DFT results

At the HSE06@PBE level, the (11-20) Be2CaCS surface (space group P3m1, No. 156) (3.4 Å thick film) shows a calculated energy gap of 1.76 eV.

According to DFT-PBEsol, an iodine-on-tellurium substitution (next to 6 In) in GaIn2Te3 (space group P-3m1, No. 164) (1 in every 12 substituted) has an energy of substitution of -0.09 eV.